full-Heusler Co$_{2}$FeAl, Sb$_{\mathrm{Co}}$ center, 1 out of 16 by r²SCAN => density of states within about 0.4 eV of the Fermi energy 0.251 states/eV per atom, degree of spin polarisation around E$_{F}$ 26.50 %, total spin moment per cell 42 μ_B, maximum local spin moment 2.984 μ_B